Calculated properties

* orthorhombic Cs2PdHgI5Cl (space group Fmm2, no. 42): PW91 volume 41.7 Å³/atom